Compound  Space group  Case  Theory  Remark  Result
Heusler InAu2Sc  -  -  RPBE + Boltzmann transport with electron-phonon scattering  the same calculation in r2SCAN missed its lab check on Hall coefficients for a constant mean free path; the phonons aren't converged  ordinary weak-field Hall coefficient at 295 K (negative if electron-like) 0.527 ×10⁻¹⁰ m³/C; phonon-limited Hall mobility at 295 K 2.5 cm²/(V s)
the reaction CH3C(CH3)C(CH3)CH3* → CH3C(CH2)C(CH3)CH3* + H* on Ru(10-11)  -  -  RPBE//rev-vdW-DF2  not checked against measurements  reaction energy (each species adsorbed separately) -0.50 eV
short-circuited Mo(110)/Hf0.5Zr0.5O2(001)/Mo(110) capacitor with a polar Pca2_1 film  -  8 cation planes thick, ordered alloy, bcc Mo strained to fit the film, abrupt single-domain model, polarization counted from cubic fluorite, with 1 O removed for each outermost cation at its top interface, polarized toward the top interface, planes counted from the interface that the polarization points away from  r2SCAN+rVV10  not checked against measurements  density of states at the Fermi level in cation plane 7 0.059 per eV per cation; density of states at the Fermi level in cation plane 8 0.37 per eV per cation
an isolated pair of neutral Ne and Fe atoms  -  lowest electronic state found, relative to the separate atoms  scalar-relativistic LDA  not checked against measurements  interaction energy (1.6 Å apart) 2.137 eV; interaction energy (1.8 Å apart) 0.788 eV; interaction energy (2 Å apart) 0.296 eV; interaction energy (2.2 Å apart) 0.106 eV; interaction energy (2.4 Å apart) 0.026 eV; interaction energy (2.6 Å apart) -0.009 eV
ZrHfO4  Pc  oxygen–zirconium divacancy (V_O–V_Zr), polar orthorhombic, layer-by-layer Hf/Zr ordering on (001), defect charge -2, O site (nearest neighbors: 2 Zr at 2.04–2.16 Å, 1 Hf at 2.13 Å)  r²SCAN  such values missed their lab check  initial-state O 1s binding-energy shift from the perfect crystal (one atom 2.3 Å from the defect's centre) -0.80 eV; initial-state O 1s binding-energy shift from the perfect crystal (one atom 2.6 Å from the defect's centre) -0.85 eV; initial-state O 1s binding-energy shift from the perfect crystal (one atom 2.8 Å from the defect's centre, the 3rd highest in value of 3 sorts there) -1.08 eV; initial-state O 1s binding-energy shift from the perfect crystal (one atom 2.8 Å from the defect's centre, the 2nd highest in value of 3 sorts there) -1.01 eV; initial-state O 1s binding-energy shift from the perfect crystal (one atom 2.8 Å from the defect's centre, the highest in value of 3 sorts there) -0.13 eV; initial-state O 1s binding-energy shift from the perfect crystal (one atom 3.0 Å from the defect's centre) -0.09 eV
H⁻ + SbH(SH)⁺ ion-pair channel of gas-phase SbH2(SH) under electron impact  -  -  r2SCAN-D4//ωB97X-D3(BJ)  not checked against measurements  thermochemical threshold energy at 0 K 9.75 eV
m-HfO2 (100) slab in vacuum (P21/c, 6 cation layers)  -  1 NH3(ads) per side per cell, cell area 27 Å²  one-shot HSE06 on r2SCAN+rVV10 orbitals and geometries  this method missed its lab check; sensitive to the arrangement of H; the k-mesh can miss a band edge  ionisation energy (from the bulk band edge, mean of both faces) 6.59 eV
dissociative electron ionisation of an isolated RuO molecule into Ru⁺, neutral O and 2 outgoing electrons  -  -  ωB97M-V//ωB97X-D3(BJ)  not checked against measurements; unsure, as CCSD(T) disagrees; includes a large, rough spin-orbit shift; an atom's spin-orbit lowering may be too small  thermochemical threshold energy at 0 K 11.54 eV
AlH(iPr-amd) adsorbed on Al/Ni-terminated NiAl(110)  -  iPr-amd: N,N'-diisopropylacetamidinate  optB88-vdW//rev-vdW-DF2  the same calculation in rev-vdW-DF2 missed its lab check  formation energy (against Al(s), CH4(g), NH3(g) and H2(g)) 3.80 eV
amorphous multicomponent oxide with In, Ga and Zn cations in a mole ratio of 1:3:2  -  O atom (bonded to 3 Ga and 1 Zn; 3.21 Å from the defect) at interstitial H (charge +1; as a hydroxyl; nearest metals Zn at 2.4 Å, Zn at 2.5 Å, In at 2.6 Å, Ga at 2.6 Å and In at 2.7 Å)  r²SCAN  not checked against measurements; a learned potential made the glass; without the cell's charged background, about 0.2 eV higher per unit of positive charge; with the core hole its sign may differ  initial-state O 1s binding-energy shift (relative to its element's mean in the defect-free film) 0.73 eV; initial-state O 1s binding-energy shift (relative to the same atom without the defect) 0.18 eV
dissociation of adsorbed SiH3I into SiH2I* and H* on Si-terminated NbSi2(10-12)  -  -  rev-vdW-DF2  not checked against measurements; a bond is so stretched that an adsorbate may be little more than its pieces  reaction energy (each species adsorbed separately) -1.32 eV
W3Ni2N  P4132  r2SCAN structure  HSE06 + Boltzmann transport with a constant mean free path  the same calculation in r2SCAN missed its lab check  ordinary weak-field Hall coefficient at 295 K (negative if electron-like) 5.66 ×10⁻¹⁰ m³/C